Calculated properties

Sc₉ZrIn₂ (space group #123) was studied in DFT (r2SCAN) (remark: metallic, and in good metals electrons carry most of the heat), where its B/G equals 1.78, its longitudinal wave velocity equals 5.14 km s⁻¹, its sound velocity vT (shear mode) equals 2.91 km s⁻¹, its mean sound speed equals 3.24 km s⁻¹, its T_Debye equals 336 K and its κph,min equals 0.74 W/mK.

Within DFT (r2SCAN), Cu₂InF₈ (space group #12) (remark: metallic, and in good metals electrons carry most of the heat) is found to have a B/G of 2.54, a longitudinal wave velocity of 4.96 km s⁻¹, a sound velocity vT (shear mode) of 2.52 km s⁻¹, a mean sound speed of 2.82 km s⁻¹, a T_Debye of 366 K and a κph,min of 1.1 W/mK.

Within DFT (r2SCAN), SrCaCu₂Si₂ (space group #164) (remark: metallic, and in good metals electrons carry most of the heat) is found to have a B/G of 2.09, a longitudinal wave velocity of 5.19 km s⁻¹, a sound velocity vT (shear mode) of 2.81 km s⁻¹, a mean sound speed of 3.13 km s⁻¹, a T_Debye of 336 K and a κph,min of 0.78 W/mK.

NiAuAs₄ (space group #14) was studied in DFT (r2SCAN) (remark: metallic, and in good metals electrons carry most of the heat), where its B/G equals 1.90, its longitudinal wave velocity equals 4.74 km s⁻¹, its sound velocity vT (shear mode) equals 2.64 km s⁻¹, its mean sound speed equals 2.94 km s⁻¹, its T_Debye equals 334 K and its κph,min equals 0.81 W/mK.

Within DFT (r2SCAN), ZnSnTeO6 (space group P-31c) is found to have a B/G of 1.99, a longitudinal wave velocity of 6.90 km s⁻¹, a sound velocity vT (shear mode) of 3.79 km s⁻¹, a mean sound speed of 4.22 km s⁻¹, a T_Debye of 562 K and a κph,min of 1.6 W/mK.

Hf₂InGa (space group #123) was studied in DFT (r2SCAN) (remark: metallic, and in good metals electrons carry most of the heat), where its B/G equals 1.92, its longitudinal wave velocity equals 4.09 km s⁻¹, its sound velocity vT (shear mode) equals 2.27 km s⁻¹, its mean sound speed equals 2.53 km s⁻¹, its T_Debye equals 279 K and its κph,min equals 0.66 W/mK.

Within DFT (r2SCAN), Y₂Rh₃PdIn₂ (space group #156) (remark: metallic, and in good metals electrons carry most of the heat) is found to have a B/G of 3.05, a longitudinal wave velocity of 4.45 km s⁻¹, a sound velocity vT (shear mode) of 2.13 km s⁻¹, a mean sound speed of 2.39 km s⁻¹, a T_Debye of 264 K and a κph,min of 0.67 W/mK.

Ba₂BiInO₆ (space group #225) was studied in DFT (r2SCAN), where its B/G equals 1.64, its longitudinal wave velocity equals 5.60 km s⁻¹, its sound velocity vT (shear mode) equals 3.24 km s⁻¹, its mean sound speed equals 3.60 km s⁻¹, its T_Debye equals 433 K and its κph,min equals 1.1 W/mK.

Within DFT (r2SCAN), Y₂Ni₁₂P₇ (space group #174) (remark: metallic, and in good metals electrons carry most of the heat) is found to have a B/G of 2.34, a longitudinal wave velocity of 6.39 km s⁻¹, a sound velocity vT (shear mode) of 3.33 km s⁻¹, a mean sound speed of 3.73 km s⁻¹, a T_Debye of 482 K and a κph,min of 1.4 W/mK.

Ca₂RhCu₃ (space group #166) was studied in DFT (r2SCAN) (remark: metallic, and in good metals electrons carry most of the heat), where its B/G equals 2.42, its longitudinal wave velocity equals 4.76 km s⁻¹, its sound velocity vT (shear mode) equals 2.46 km s⁻¹, its mean sound speed equals 2.75 km s⁻¹, its T_Debye equals 319 K and its κph,min equals 0.82 W/mK.

Ba₄Ga₂Te₂S₅ (space group #127) was studied in r²SCAN+rVV10, where its B/G equals 1.65, its longitudinal wave velocity equals 3.92 km s⁻¹, its sound velocity vT (shear mode) equals 2.27 km s⁻¹, its mean sound speed equals 2.52 km s⁻¹, its T_Debye equals 246 K and its κph,min equals 0.51 W/mK.

Mg₃AgZn (space group #63) was studied in DFT (r2SCAN) (remark: metallic, and in good metals electrons carry most of the heat), where its B/G equals 2.29, its longitudinal wave velocity equals 4.47 km s⁻¹, its sound velocity vT (shear mode) equals 2.35 km s⁻¹, its mean sound speed equals 2.63 km s⁻¹, its T_Debye equals 295 K and its κph,min equals 0.72 W/mK.

Ba₃Cu₂Al₇ (space group #166) was studied in DFT (r2SCAN) (remark: metallic, and in good metals electrons carry most of the heat), where its B/G equals 1.62, its longitudinal wave velocity equals 4.67 km s⁻¹, its sound velocity vT (shear mode) equals 2.72 km s⁻¹, its mean sound speed equals 3.01 km s⁻¹, its T_Debye equals 318 K and its κph,min equals 0.70 W/mK.

Ti2Pt9Ge (space group P4/mmm) was studied in DFT (r2SCAN) (remark: metallic, and in good metals electrons carry most of the heat), where its B/G equals 2.90, its longitudinal wave velocity equals 4.49 km s⁻¹, its sound velocity vT (shear mode) equals 2.18 km s⁻¹, its mean sound speed equals 2.45 km s⁻¹, its T_Debye equals 295 K and its κph,min equals 0.81 W/mK.

Within DFT (r2SCAN), Ba₃Rh₃Sn (space group #63) (remark: metallic, and in good metals electrons carry most of the heat) is found to have a B/G of 2.64, a longitudinal wave velocity of 3.21 km s⁻¹, a sound velocity vT (shear mode) of 1.61 km s⁻¹, a mean sound speed of 1.81 km s⁻¹, a T_Debye of 178 K and a κph,min of 0.39 W/mK.

Within DFT (r2SCAN), La2Pd3CuGe4 (space group P-4m2) (remark: metallic, and in good metals electrons carry most of the heat) is found to have a B/G of 2.70, a longitudinal wave velocity of 4.54 km s⁻¹, a sound velocity vT (shear mode) of 2.26 km s⁻¹, a mean sound speed of 2.53 km s⁻¹, a T_Debye of 282 K and a κph,min of 0.70 W/mK.

Within r²SCAN+U+rVV10, C₄H₁₄N₂O₁₀Te₂V₂ (space group #2) is found to have a B/G of 2.32, a longitudinal wave velocity of 3.73 km s⁻¹, a sound velocity vT (shear mode) of 1.95 km s⁻¹, a mean sound speed of 2.18 km s⁻¹, a T_Debye of 305 K and a κph,min of 0.94 W/mK.

YPt5Al (space group P4/mmm) was studied in DFT (r2SCAN) (remark: metallic, and in good metals electrons carry most of the heat), where its B/G equals 2.65, its longitudinal wave velocity equals 4.22 km s⁻¹, its sound velocity vT (shear mode) equals 2.12 km s⁻¹, its mean sound speed equals 2.37 km s⁻¹, its T_Debye equals 276 K and its κph,min equals 0.72 W/mK.

Within DFT (r2SCAN), Y₃AuAl₃Sn₂ (space group #189) (remark: metallic, and in good metals electrons carry most of the heat) is found to have a B/G of 2.12, a longitudinal wave velocity of 4.47 km s⁻¹, a sound velocity vT (shear mode) of 2.41 km s⁻¹, a mean sound speed of 2.69 km s⁻¹, a T_Debye of 284 K and a κph,min of 0.65 W/mK.

Within r²SCAN+rVV10, Ba4In2Se2S5 (space group P4/mbm) is found to have a B/G of 2.03, a longitudinal wave velocity of 3.61 km s⁻¹, a sound velocity vT (shear mode) of 1.97 km s⁻¹, a mean sound speed of 2.19 km s⁻¹, a T_Debye of 214 K and a κph,min of 0.45 W/mK.

Within r²SCAN+rVV10, orthorhombic germanium monosulfide (space group #62) is found to have a B/G of 1.31, a longitudinal wave velocity of 3.89 km s⁻¹, a sound velocity vT (shear mode) of 2.39 km s⁻¹, a mean sound speed of 2.64 km s⁻¹, a T_Debye of 284 K and a κph,min of 0.63 W/mK.

Sr₂LaSbO₆ (space group #148) was studied in DFT (r2SCAN), where its B/G equals 2.55, its longitudinal wave velocity equals 5.76 km s⁻¹, its sound velocity vT (shear mode) equals 2.92 km s⁻¹, its mean sound speed equals 3.27 km s⁻¹, its T_Debye equals 393 K and its κph,min equals 1.0 W/mK.

Within r²SCAN+rVV10, NaLiPo (space group P4/nmm) is found to have a B/G of 1.63, a longitudinal wave velocity of 2.89 km s⁻¹, a sound velocity vT (shear mode) of 1.68 km s⁻¹, a mean sound speed of 1.86 km s⁻¹, a T_Debye of 186 K and a κph,min of 0.39 W/mK.

In₂BiSb (space group #122) was studied in r²SCAN+rVV10, where its B/G equals 2.15, its longitudinal wave velocity equals 3.25 km s⁻¹, its sound velocity vT (shear mode) equals 1.74 km s⁻¹, its mean sound speed equals 1.94 km s⁻¹, its T_Debye equals 175 K and its κph,min equals 0.34 W/mK.